| formula | symmetry | case | method | remark | result |
|---|---|---|---|---|---|
| Mg3S2Se | Cc | (010) surface, 18.3 Å film | HISS | - | electron affinity 2.86 eV |
| TiS₃ | P2₁/m, monoclinic | Zr replacing Ti (Zr_Ti), 1 in every 8 substituted | HSE06+D3(BJ) | doubtful: it includes the strain energy of another functional's geometry | substitution energy -0.99 eV |
| Y₂Ga₂Se | R3̄m, rhombohedral | I replacing Se (I_Se), 1 in every 7 substituted | OFR2 | doubtful: it includes the strain energy of another functional's geometry | substitution energy 1.92 eV |
| Cd2TaNbO7 | Cm | - | PBEsol | - | heat of formation -2.17 eV atom⁻¹ |
| Li2PdTeO6 | R3 | Sb substituting for Te, 1 in 4 | r²SCAN | - | net μ_spin per cell 1 μB; maximum local spin moment 0.112 μB |
| Cs2Li2HfSe4 | C222 | Rb substituting for Cs, 1 in 8 | N12 | doubtful: it includes the strain energy of another functional's geometry | substitution energy 0.15 eV |
| FrSnAs(101̄0) | P6₃mc, hexagonal | 7.3 Å slab | HSE06 | doubtful: it includes the strain energy of another functional's geometry | specific surface energy 0.38 J m-2 |
| PtCu₃Zn | C2/m, monoclinic | - | HSEsol | - | calculated energy gap 0.00 eV |
| AlBP₂ | Pmn2₁, orthorhombic | - | MACE-MPA-0 (machine-learned potential) | - | atomic volume 15.7 A^3/atom |
| C14 Laves phase ScTc₂(101̄0) | P6₃/mmc, hexagonal | 13.5 Å slab | WC | - | vacuum work function 3.73 eV |
| ZnSiO3 | R3m | (11-20) surface, 7.8 Å film | HSE06 | - | E_vac − E_VBM 8.16 eV |
| Ni3Ti-type TiPd₃ | - | Sb replacing Ti (Sb_Ti) (site 2 of 2), 1 in every 12 substituted | r2SCAN+rVV10 | - | D(E) averaged from about 0.4 eV below to about 0.4 eV above EF 0.401 states/eV per atom |